First-principles data

Within B2GP-PLYP-D3(BJ)//ωB97X-D3(BJ), the gas-phase DEA channel Mo(CO)2(PF3) + e⁻ → Mo(CO)(PF3)⁻ + CO (remark: not checked against measurements) is found to have a thermochemical threshold at 0 K of 1.29 eV.

Within B2GP-PLYP-D3(BJ)//ωB97X-D3(BJ), the gas-phase ion-pair formation e⁻ + GeMe2(OMe) → GeMe2⁺ + OCH3⁻ + e⁻ (remark: not checked against measurements) is found to have a thermochemical threshold at 0 K of 9.04 eV.

Within ωB97M-V//ωB97X-D3(BJ), the gas-phase ion-pair formation e⁻ + W(CO)2(PH3) → W(CO)(PH3)⁻ + CO⁺ + e⁻ (remark: not checked against measurements; spin-contaminated) is found to have a thermochemical threshold at 0 K of 15.61 eV.

the gas-phase ion-pair formation e⁻ + ZnEt(OtBu) → ZnEt⁻ + OtBu⁺ (rearranged) + e⁻ was studied in r2SCAN-D4//ωB97X-D3(BJ) (remark: not checked against measurements), where its thermochemical threshold at 0 K equals 8.87 eV.

dissociative electron attachment to gas-phase PCl yielding Cl⁻ and P was studied in B2GP-PLYP-D3(BJ)//ωB97X-D3(BJ) (remark: not checked against measurements), where its thermochemical threshold at 0 K equals -0.24 eV.

the gas-phase dissociative electron attachment e⁻ + SiF3(OEt) → SiF3 + OEt⁻ was studied in PBE0-D3(BJ)//ωB97X-D3(BJ) (remark: not checked against measurements), where its thermochemical threshold at 0 K equals 3.62 eV.

the gas-phase ion-pair formation e⁻ + Ga(vinyl) → Ga⁺ + C2H3⁻ + e⁻ was studied in ωB97M-V//ωB97X-D3(BJ) (remark: not checked against measurements), where its thermochemical threshold at 0 K equals 8.25 eV.

Within ωB97M-V//ωB97X-D3(BJ), the gas-phase dissociative ionization e⁻ + InCl(OEt) → In(OEt)⁺ + Cl + 2 e⁻ (remark: not checked against measurements) is found to have a thermochemical threshold at 0 K of 10.22 eV.

the gas-phase dissociative electron attachment e⁻ + WO2(OH)(OtBu) → WO2(OtBu)⁻ + OH was studied in PBE0-D3(BJ)//ωB97X-D3(BJ) (remark: not checked against measurements), where its thermochemical threshold at 0 K equals 3.13 eV.

the reaction HfF(NH2)(g) + e⁻ → HfF(g) + NH2⁺(g) + 2e⁻ was studied in PBE0-D3(BJ)//ωB97X-D3(BJ) (remark: not checked against measurements; the spin-orbit correction may lower a closed shell slightly too much), where its thermochemical threshold at 0 K equals 15.42 eV.

Within PBE0-D3(BJ)//ωB97X-D3(BJ), the gas-phase ion-pair formation e⁻ + AlH(SiMe3) → Al(SiMe3)⁺ + H⁻ + e⁻ (remark: not checked against measurements) is found to have a thermochemical threshold at 0 K of 8.18 eV.

Within PBE0-D3(BJ)//ωB97X-D3(BJ), the gas-phase dissociative electron attachment e⁻ + PtO(OH)2 → Pt(OH)2 + O⁻ (remark: not checked against measurements; a ground state's spin is unsure) is found to have a thermochemical threshold at 0 K of 1.64 eV.

Within r2SCAN-D4//ωB97X-D3(BJ), the gas-phase ion-pair formation e⁻ + VBr4 → VBr3⁺ + Br⁻ + e⁻ (remark: not checked against measurements) is found to have a thermochemical threshold at 0 K of 8.06 eV.

Within PBE0-D3(BJ)//ωB97X-D3(BJ), the gas-phase electron-impact dissociative ionization TaF4Cl + e⁻ → F⁺ + TaF3Cl + 2e⁻ (remark: not checked against measurements) is found to have a thermochemical threshold at 0 K of 23.20 eV.

Within CCSD(T)//ωB97X-D3(BJ), the gas-phase dissociative ionization e⁻ + ZnH(iPr) → ZnH⁺ + iPr + 2 e⁻ (remark: not checked against measurements) is found to have a thermochemical threshold at 0 K of 10.67 eV.

Within r2SCAN-D4//ωB97X-D3(BJ), the gas-phase dissociative electron attachment e⁻ + GaH2(OtBu) → GaH2 + OtBu⁻ (remark: not checked against measurements) is found to have a thermochemical threshold at 0 K of 2.17 eV.

Within r2SCAN-D4//ωB97X-D3(BJ), the gas-phase dissociative ionization e⁻ + GeHMe2 → GeMe2⁺ + H + 2 e⁻ (remark: not checked against measurements) is found to have a thermochemical threshold at 0 K of 10.15 eV.

the gas-phase electron–NbFCl collision process yielding the NbF⁺ fragment ion, a neutral Cl atom and 2 free electrons was studied in ωB97M-V//ωB97X-D3(BJ) (remark: not checked against measurements), where its thermochemical threshold at 0 K equals 12.30 eV.

Within ωB97M-V//ωB97X-D3(BJ), the gas-phase dissociative ionization e⁻ + MoCp(OMe)2 → Mo(OMe)2 + Cp⁺ + 2 e⁻ (remark: not checked against measurements; a ground state's spin is unsure) is found to have a thermochemical threshold at 0 K of 11.95 eV.

Within ωB97M-V//ωB97X-D3(BJ), the gas-phase dissociative electron attachment e⁻ + MeSO3H → SO2(OH) + CH3⁻ (parent molecule: methanesulfonic acid) (remark: not checked against measurements) is found to have a thermochemical threshold at 0 K of 3.26 eV.

Within CCSD(T)//ωB97X-D3(BJ), the gas-phase dissociative electron attachment e⁻ + iPrCp → C5H4⁻ (SMILES [C]1C=CC=C1) + iPr (parent molecule: isopropylcyclopentadienyl radical) (remark: not checked against measurements) is found to have a thermochemical threshold at 0 K of 2.63 eV.

Within ωB97M-V//ωB97X-D3(BJ), the gas-phase dissociative ionization e⁻ + GaCl3(OMe2) → GaCl2(OMe2) + Cl⁺ + 2 e⁻ (remark: not checked against measurements) is found to have a thermochemical threshold at 0 K of 17.42 eV.

Within r2SCAN-D4//ωB97X-D3(BJ), the gas-phase ion-pair formation e⁻ + RhCp(CO)2 → RhCp(CO)⁻ + CO⁺ + e⁻ (remark: not checked against measurements) is found to have a thermochemical threshold at 0 K of 14.81 eV.

the reaction RuH2(PF3)2(g) + e⁻ → RuH(PF3)2⁺(g) + H⁻(g) + e⁻ was studied in PBE0-D3(BJ)//ωB97X-D3(BJ) (remark: not checked against measurements), where its thermochemical threshold at 0 K equals 9.41 eV.